{"compound": "Zr2TcIn", "space_group": "P4/mmm, #123", "method": "DFT (r2SCAN)", "degree of elongation of the equilibrium particle shape": 1, "ECS flatness": 1.26, "area fraction of the dominant facet family in the Wulff shape [%]": 23, "area-weighted mean surface energy from the Wulff construction [J/m2]": 1.71, "energy of formation of a 5 nm nanocrystal [eV atom⁻¹]": -0.193, "particle sphericity from the Wulff construction": 0.95}
{"compound": "ZrCuSi", "space_group": "Pnma", "method": "DFT (r2SCAN)", "degree of elongation of the equilibrium particle shape": 1, "ECS flatness": 1.053, "area fraction of the dominant facet family in the Wulff shape [%]": 23, "area-weighted mean surface energy from the Wulff construction [J/m2]": 1.96, "energy of formation of a 5 nm nanocrystal [eV atom⁻¹]": -0.473, "particle sphericity from the Wulff construction": 0.96}
{"compound": "Sm3Ga4", "space_group": "Immm, #71", "method": "DFT (r2SCAN)", "degree of elongation of the equilibrium particle shape": 1, "ECS flatness": 1.457, "area-weighted mean surface energy from the Wulff construction [J/m2]": 1.00, "energy of formation of a 5 nm nanocrystal [eV atom⁻¹]": -0.562, "particle sphericity from the Wulff construction": 0.89}
{"compound": "Cu2SnTe3", "space_group": "Imm2, #44", "method": "r²SCAN+rVV10", "degree of elongation of the equilibrium particle shape": 1.02, "ECS flatness": 1.01, "area fraction of the dominant facet family in the Wulff shape [%]": 33, "area-weighted mean surface energy from the Wulff construction [J/m2]": 0.45, "energy of formation of a 5 nm nanocrystal [eV atom⁻¹]": -0.049, "particle sphericity from the Wulff construction": 0.94}